Simulation summary

Crystal & Space group & Functional & Result \\
\hline
Al2SbAs & P-4m2, no. 115 & DFT-PBEsol & elastic stiffness coefficient c13 46.39 GPa; elastic stiffness coefficient c33 91.85 GPa; elastic stiffness coefficient c44 42.20 GPa; isotropic Poisson ratio (VRH) 0.272; HV (empirical estimate) 5.010 GPa; polycrystalline longitudinal sound velocity 5.145 km/s \\
CsKI2 & P-3m1, no. 164 & DFT-PBE & elastic stiffness coefficient c13 6.19 GPa; elastic stiffness coefficient c33 18.40 GPa; elastic stiffness coefficient c44 6.02 GPa; isotropic Poisson ratio (VRH) 0.293; polycrystalline longitudinal sound velocity 2.130 km/s; polycrystalline transverse sound velocity 1.153 km/s \\